Simulation summary

* bare W(110), ordered monolayer of the thiol C12H10S (R-SH → RS* + ½ H2, R = biphenyl-4-yl), 3.54 molecules per nm², 1 per cell: optB88-vdW on rev-vdW-DF2 geometries (remark: not checked against measurements; noisy by about 0.05 eV) substrate work function before coating 5.05 eV
* perovskite BaTiO3 with 1 Hf for Ti in 8 formula units, stress-free, space group R3m, pseudocubic axes a ≤ b ≤ c, single domain at 0 K and fixed strain: r2SCAN+rVV10 with PBEsol's Born charges and ε∞ (remark: this method missed its lab check; the cell is polar, so this may be a frozen ferroelectric's response) orientationally averaged static dielectric constant 40.6, zero-frequency relative permittivity along a 40.6, static dielectric tensor component ε<sub>bb</sub> 40.6, static ε<sub>r</sub> along c 40.6
* Al(iPr-amd)Cl2 adsorbed on Al-terminated θ-CuAl2(001), iPr-amd: N,N'-diisopropylacetamidinate: rev-vdW-DF2 (remark: this method missed its lab check on binding energies) free energy of adsorption with harmonic vibrational contributions at 200 °C and 10 Pa 0.44 eV, free energy of adsorption with harmonic vibrational contributions at 300 °C and 10 Pa 0.80 eV, free energy of adsorption with harmonic vibrational contributions at 400 °C and 10 Pa 1.16 eV
* α-quartz SiO2 (space group P3221), C on Si's site next to interstitial Li, charge -1, C1 symmetry, local vibrational mode: the 2nd highest of 3, an asymmetric O-C-O stretch, in a phonon gap: PBEsol at r2SCAN's lattice (remark: its lab check passed, but had no case like this) harmonic wavenumber 1009 cm⁻¹
* Ag5 Ba1 (space group P6/mmm, No. 191): PBEsol + Boltzmann transport (remark: the same calculation in r2SCAN missed its lab check) ρ<sub>ph</sub> along the a axis at 373 K 44.1 micro-ohm cm, electron-phonon resistivity at 373 K along [001] 14.7 micro-ohm cm, orientationally averaged phonon-limited resistivity at 373 K 26.4 micro-ohm cm
* *CH<sub>3</sub>CHC(O)CCHCHC → *CH<sub>3</sub>CC(O)CCHCHC + *H over Ir(111): optB88-vdW//rev-vdW-DF2 (remark: the same calculation in rev-vdW-DF2 missed its lab check) energy barrier for the surface reaction from the adsorbed initial state 0.58 eV
* pyridine adsorbed on chlorinated rutile TiO2(110), with 2.6 terminal Cl and 2.6 bridging Cl per nm², undissociated, 0.87 molecules/nm²: r2SCAN+rVV10 shortest bond from adsorbate N to surface Ti 2.28 Å, largest C-N bond length change upon adsorption 0.013 Å, largest C-H bond length change upon adsorption -0.010 Å
* bare Ru(0001), C atom (bonded to 3 H and Al, and to Ru of the surface; one of 2 alike) of intact adsorbed AlMe2Cl, coverage 0.99 per nm²: r2SCAN+rVV10 (remark: at best metastable, as a reacted form is lower) minimum C–H bond length 1.09 Å, longest C–H bond length 1.11 Å, d_C-Al 2.00 Å, length of the C-Ru bond to the substrate 2.53 Å, vertical offset Δz from the highest non-H atom of the pre-adsorption surface 2.6 Å
* GaN(0001) slab in which three of every four top gallium atoms carry OH and the fourth carries H<sub>2</sub>O, reaction OH* + aniline → NHPh* + H2O, supercell area 1.05 nm², p<sub>gas</sub> = 10 Pa: transition-state theory on r2SCAN+rVV10 (remark: not checked against measurements; other bonds change too; the polar slab has an unscreened field; the slab has a lower form) activation energy from the local Arrhenius slope for gaseous product desorption at 250 °C 0.68 eV, log10 A (s⁻¹) for desorption of the gaseous product at 250 °C 16.6, log10(k<sub>des</sub>/s⁻¹) of the gaseous product at 250 °C 10.0
* the reaction MoCl* → Mo* + Cl* on Si-terminated tetragonal MoSi2(112) precovered with 7.3 Si per nm², 1.24 nm² cell: harmonic transition-state theory on rev-vdW-DF2 (remark: this method missed its lab check on clean surfaces' barriers; the surface itself rearranges; the layer rearranges into a lower form than its reference; the saddle has no imaginary mode on a rigid slab; the layer rearranges into a higher form than its reference, and a lower one may exist; the search may have missed a lower arrangement of the layer; the products may have a lower form, or attract) log10(k<sub>rev</sub>/s⁻¹) at 300 °C, per site at unit coverages 11.5
* interstitial Rh atom in organosilicate glass (SiCOH) with a single methyl group per Si, charge q = -1, E<sub>F</sub> − E<sub>VBM</sub> = E<sub>g</sub>/2, mean of the per-cell minimum-energy sites: r2SCAN+rVV10 on r2SCAN geometries (remark: not checked against measurements; the glass is a bond-switching model) formation energy with μ_Rh = E(bulk Rh) 4.62 eV, insertion energy relative to an isolated Rh atom -1.17 eV
* bare, unpassivated (110) NiAl, Cl atom (bonded to Al and 2 Ni of the surface) of reacted SiCl4 (split into Cl3Si (on Al and Ni) and Cl (on Al and Ni)), surface concentration Γ = 1.08 nm⁻²: r2SCAN on r2SCAN+rVV10 geometries (remark: other products may be lower) Cl Bader charge (ground state) -0.70 e, Bader charge of Cl with the core hole (hole charge included) -0.13 e, Bader electrons gained by the adsorbate upon core-hole creation (overestimates the charge transfer) 0.49
* bare NiSi(010), in the setting Pnma, whose b is the shortest axis, C atom (in C2H5; bonded to 3 H and C) of reacted AlEt3 (split into C4H10Al (on Ni) and C2H5 (on Si)), coverage 0.89 per nm²: r2SCAN ΔSCF on r2SCAN+rVV10 geometries (remark: not checked against measurements; the thin slab distorts; the surface is metastable, as it has a lower form; other products may be lower) core-level C 1s binding-energy shift (relative to C bonded to 3 H and C in gaseous AlEt3, after adding the adsorbate-free surface's work function) -1.23 eV, initial-state part of the C 1s shift (relative to C bonded to 3 H and C in gaseous AlEt3, after adding the adsorbate-free surface's work function) 0.96 eV, final-state (screening) part of the C 1s shift (relative to C bonded to 3 H and C in gaseous AlEt3, after adding the adsorbate-free surface's work function) -2.19 eV
* carbon (space group Fd-3m, No. 227), substitutional molybdenum impurity (Mo<sub>C</sub>), q = +1, S = 1/2, n<sub>def</sub> = 1 × 10²⁰ cm⁻³, T = 300 K, RTA solution, no scattering by free electrons or holes: HSE06 (partly with r2SCAN force constants) + T-matrix and Boltzmann transport (remark: the same calculation in r2SCAN missed its lab check on dopants that give free carriers; leaves out scattering by the defect's spin or reorientation; rough, as its electronic state depends on the k-points) frequency below which phonons contribute 50% of κ<sub>L</sub> 15 THz, cutoff phonon mean free path for 50% accumulation of κ<sub>lat</sub> 83 nm
* a-InGaZnO (In:Ga:Zn = 5:1:6), Zn atom (bonded to 5 O; to 4 O without the defect; 3.02 Å from the defect) at an O vacancy (charge +2; the missing O was bonded to 2 In and 2 Zn; nearest metals Zn at 2.0 Å, Zn at 2.4 Å, In at 2.4 Å, In at 2.7 Å and Zn at 3.0 Å): HSE06 on r2SCAN geometries (remark: such values missed their lab check; a learned potential made the glass; the sign means little, as η is near 1) ⁶⁷Zn quadrupole coupling C_Q (eQV_zz/h) -25.6 MHz
* TiSi2 (space group Cmcm), F trapped at a vacancy of Si, the lowest of the inequivalent Si sites, F next to 3 Ti and 3 Si, including the vacancy's formation, F taken from F2 gas, removed Si referred to the pure element: r2SCAN (remark: not checked against measurements) solution energy without ZPE correction -1.34 eV, ZPE-corrected solution energy -1.31 eV